Simulation summary

DFT (PBEsol) run on triclinic SiO₂ (P1, no. 1), Bi_{Si} defect (site 3 of 4), doped with 25% bismuth finished: a-axis lattice constant = 5.025 Å, b-axis length = 7.824 Å, lattice constant c = 7.370 Å, average distance from the dopant site to its 4 nearest neighbors = 2.119 Å, change in average atomic volume = 10.18 %
DFT (PBE) run on rock-salt MgS (Fm-3m) finished: calculated E_gap = 2.76 eV